Computed values

Ga3≡N• dangling bond near the SiO2/polar GaN interfaces, 0.8 Å into the GaN from interface 2, the N face, (000-1), of GaN against SiO2, total charge 0, reaction: N• + H2 → N-H + H / RPBE (remark: one path at one site in one model; not checked against measurements) / EFS − E(DB⁰) − E(H2, gas) 0.53 eV / total-energy change from separated reactants to separated products -0.03 eV
unsaturated As bond with As, Ga and In back-bonds, one each, near the interface of Al2O3 on As-terminated In0.5Ga0.5As(001), 1.4 Å into the In0.5Ga0.5As from interface 2, the lower As-terminated (001) face of In0.5Ga0.5As against Al2O3, total charge 0, reaction: As• + H2 → As-H + H / HISS (remark: one path at one site in one model; the dangling bond's spin starts on another atom; the released atom ends up bonded, not free; the end is hardly a minimum; not checked against measurements) / EFS − E(DB⁰) − E(H2, gas) 0.33 eV
Ge dangling bond back-bonded to two Ge and one O near the Al2O3/Ge(001) interface, 0.3 Å into the Ge from interface 2, the lower (001) face of Ge against Al2O3, total charge 0, reaction: Ge• + H2 → Ge-H + H / LC-ωPBE (remark: one path at one site in one model; the released atom ends up bonded, not free; an end point may not be fully relaxed; not checked against measurements) / EFS − E(DB⁰) − E(H2, gas) 0.28 eV / total-energy change from separated reactants to separated products 1.35 eV
near-interface Si dangling bond with two O and one Si back-bonds at SiO2 on Si(001) (model 2), 0.9 Å into the amorphous SiO2 from interface 1, total charge 0, reaction: Si• + H2 → Si-H + H / RPBE (remark: one path at one site in one model; the end is hardly a minimum; the same calculation in HSE06 missed its lab check) / EFS − E(DB⁰) − E(H2, gas) 1.11 eV
C dangling bond (three Si back bonds) near the interface of SiO2 with the polar faces of 4H-SiC, 0.8 Å into the 4H-SiC from interface 2, the C face, (000-1), of 4H-SiC against SiO2, total charge 0, reaction: C• + H2 → C-H + H / hybrid DFT (HSE06) (remark: one path at one site in one model; the products have a lower arrangement; this method missed its lab check) / EFS − E(DB⁰) − E(H2, gas) 0.42 eV
Si dangling bond backed by three Si atoms near the interface of SiO2 on Si0.75Ge0.25(001) under strain to Si, 0.8 Å into the Si0.75Ge0.25 from interface 2, total charge 0, reaction: Si• + H2 → Si-H + H / DFT (r2SCAN) (remark: one path at one site in one model; the released atom ends up bonded, not free; an end point may not be fully relaxed; the path dips below its end; the same calculation in HSE06 missed its lab check) / EFS − E(DB⁰) − E(H2, gas) 0.46 eV
Al3≡N• dangling bond near the Al2O3/Al0.25Ga0.75N(0001) interface, 1.1 Å into the Al0.25Ga0.75N from interface 2, the N face, (000-1), of Al0.25Ga0.75N against Al2O3, total charge 0, reaction: N• + H2 → N-H + H / DFT (r2SCAN) (remark: one path at one site in one model; the H2 is bound to the site; the released atom ends up bonded, not free; not checked against measurements) / EFS − E(DB⁰) − E(H2, gas) -0.15 eV / total-energy change from separated reactants to separated products -0.11 eV
near-interface Si dangling-bond defect (two Ge neighbors, one Si neighbor) in HfO2/SiO2/strained Si0.75Ge0.25(001) (lattice-matched in plane to Si), 0.6 Å into the Si0.75Ge0.25 from interface 4, the lower (001) face of Si0.75Ge0.25 against SiO2, total charge 0, reaction: Si• + H2 → Si-H + H / r2SCAN+rVV10 (remark: one path at one site in one model; the released atom ends up bonded, not free; an end point may not be fully relaxed; the path dips below its end; the same calculation in HSE06 missed its lab check) / EFS − E(DB⁰) − E(H2, gas) 0.76 eV